DFT results

crystal  symmetry  method  E_f [eV/atom]
Mg₅VO₆  C2/m  vdW-DF2  -2.94